compound & symmetry & system & theory & electron band mass [m0] \\
\hline
InPS4 & I-4 & pressurized to 4 GPa & DFT-PBE & 0.35 \\